Simulation summary

DFT (PBEsol) gives the Zn_Mn defect in cubic manganese (Fm-3m) (1 in 27) a density of states within about 0.4 eV of the Fermi level of 1.349 states/eV per atom.
MACE-MPA-0 (machine-learned potential) predicts that the neutral V_Te defect (site 2 of 2) in trigonal Ge6SSe3Te2 (P3m1) (36-atom cell, from the pure elements) has a formation energy of 1.8 eV.
DFT (PBEsol) predicts that a neutral In-on-Ag antisite (site 1 of 2) in Ag2In (Pnma) (24-atom cell) has a density of states within about 0.4 eV of the Fermi level of 0.301 states/eV per atom.
HISS gives monoclinic TiRu2IrCo4 (C2/m) a density of states within about 0.4 eV of the Fermi level of 0.619 states/eV per atom.
r2SCAN meta-GGA gives the Ga_Ge defect in cubic Ti4Co7Ge6 (Im-3m) (1 in 12) a lattice constant a of 7.590 Å, a mean distance from the doped site to its 5 nearest neighbours of 2.413 Å and a change in volume per atom of -0.021 %.
MVS gives Pd substituting for Ge in MgGeP2 (I-42d) (1 in 10) a calculated widest gap near the Fermi level of 0.939 eV and a calculated gap between filled and empty levels of 0.000 eV. In the lab, undoped MgGeP2 (sphalerite, F-43m) shows a band gap of 2.0 eV.
r2SCAN+D3(BJ)-ATM predicts that a neutral Be-on-P antisite (site 2 of 4) in BeP2 (P21/c) (24-atom cell) has a net spin moment of the cell of 1 μB and a largest spin moment on one atom of 0.177 μB.
r2SCAN meta-GGA predicts that the tetragonal CoCu5Al (100) surface (I4mm) (5.2 Å film) has a mean distance to the nearest neighbour of 2.450 Å and a shortest distance between two atoms of 2.377 Å.
r2SCAN+rVV10 predicts that the neutral V_Ti defect in trigonal dititanium nitride (P-3m1) (27-atom cell, N-rich) has a formation energy of 1.8 eV.
MACE-MPA-0 (machine-learned potential) predicts that the Ca_Ba defect (14-fold site) in rhombohedral Ba3Ag2 (R-3) (1 in 18) has a substitution energy of -0.1 eV.
r2SCAN+SOC predicts that the tetragonal Ta2W (001) surface (I4/mmm) (4.9 Å film) (remark: doubtful) has a density of states within about 0.2 eV of the Fermi level of 0.777 states/eV per atom.
N12-SX gives the neutral V_Ag defect in trigonal Mg6Ag2Ga (P-3m1) (36-atom cell) a density of states within about 0.4 eV of the Fermi level of 0.248 states/eV per atom.
optB88-vdW gives tetragonal Ti2PdSi2 (P4/mbm) a density of states within about 0.4 eV of the Fermi level of 0.608 states/eV per atom.
HISS predicts that the As_Mg defect (site 1 of 2) in orthorhombic magnesium orthovanadate (Cmce) (1 in 6) (remark: doubtful: the cell isn't fully relaxed) has a calculated widest gap near the Fermi level of 3.616 eV, a calculated gap between filled and empty levels of 3.616 eV, a net spin moment of the cell of 1 μB and a largest spin moment on one atom of 0.762 μB. In experiments on undoped Mg3V2O8 (Cmce), the optical gap is 3.85 eV (fundamental absorption boundary, optical absorption).
DD-RSH-CAM predicts that rhombohedral CsAcSSe (R3m) has a calculated widest gap near the Fermi level of 4.128 eV and a calculated gap between filled and empty levels of 4.128 eV.
r2SCAN+SOC predicts that the Sn_Mg defect (site 3 of 3) in tetragonal Mg3NbIr4 (P4/mmm) (1 in 12) (remark: doubtful: it includes the strain energy of another functional's geometry) has a substitution energy of 0.2 eV.
HSE06 hybrid DFT predicts that the (311) surface of Pd3In (Pm-3m) (3.6 Å film) has a calculated band gap of 0.0 eV.
r2SCAN meta-GGA predicts that the tetragonal Sr2TiPtO6 (100) surface (I4/m) (5.5 Å film) has a calculated band gap of 0.8 eV.
DFT (PBEsol) gives the La_Ba defect in hexagonal BaPtZn (P6_3/mmc) (1 in 8) (remark: doubtful) a density of states within about 0.4 eV of the Fermi level of 0.463 states/eV per atom.
HSE06 hybrid DFT gives the Pt_Si defect (site 1 of 2) in triclinic silica (P-1) (1 in 12) a calculated widest gap near the Fermi level of 2.200 eV, a calculated gap between filled and empty levels of 1.894 eV, a net spin moment of the cell of 2 μB and a largest spin moment on one atom of 0.977 μB. When undoped SiO2 (quartz, P3121) is measured, the band gap is 9.0 eV (approximate).
DFT (PBEsol) gives the orthorhombic V4Ni2P3 (010) surface (Amm2) (5.2 Å film) a net magnetic moment of 0.1 μB per atom.
DFT (PBEsol) gives tetragonal RuPdGa2 (P4/mmm) a volume of 14 Å³ per atom.
HSE06 hybrid DFT gives the neutral Y_Mo defect in Chevrel-phase YMo6S8 (30-atom cell, from the pure elements) (remark: doubtful: it includes the strain energy of another functional's geometry) a formation energy of -0.6 eV.
HSE06 hybrid DFT gives tetragonal Y4AsTe3 (I4/mmm) a calculated band gap of 0.0 eV.
HSE06 hybrid DFT predicts that Re substituting for Zr in Zr3O (P6322) (1 in 18) has a substitution energy of 2.3 eV.
optB88-vdW gives the neutral V_Ir defect (next to 2 In and 10 Ir) in cubic Ir7In (Fm-3m) (32-atom cell, Ir-rich) (remark: doubtful: it includes the strain energy of another functional's geometry) a formation energy of 1.1 eV.
r2SCAN meta-GGA gives the Al_Ga defect (12-fold site) in tetragonal AgGa6 (P4/mmm) (1 in 24) a lattice constant a of 3.977 Å, a lattice constant c of 8.054 Å, a mean distance from the doped site to its 12 nearest neighbours of 2.860 Å and a change in volume per atom of -0.290 %.
HSE06 hybrid DFT predicts that the (100) surface of TbIr2Si2 (P4/nmm) (6.1 Å film) has a net magnetic moment of 1.2 μB per atom.
mBEEF predicts that the neutral Mn_i defect in rhombohedral ZnMn3O7 (R-3) (44-atom cell) (remark: not the ground state) has a net spin moment of the cell of 39 μB and a largest spin moment on one atom of 4.412 μB.
PET-MAD-S 1.6 (machine-learned potential) gives FrLiZnPo2 (I-4m2) a shear modulus (Hill average) of 14.30 GPa, a Young's modulus (Hill average) of 34.82 GPa, an elastic constant C11 of 46.77 GPa, an elastic constant C12 of 3.51 GPa, an elastic constant C13 of 12.53 GPa and an elastic constant C33 of 34.26 GPa.
DFT (PBEsol) predicts that Sr2Si2S3O3 (Fmmm) has a formation energy of -1.7 eV per atom.
HSE06 hybrid DFT predicts that the Ge_C defect (site 3 of 5) in rhombohedral WTi2Si2C5 (R3m) (1 in 20) has a density of states within about 0.4 eV of the Fermi level of 0.234 states/eV per atom.